Simulation summary

At the DFT (PBEsol) level, delta-yttrium(II) hydride (#225) shows an electron-phonon coupling constant λ of 0.236 and an electrons' mean free path at 300 K of 11.68 nm.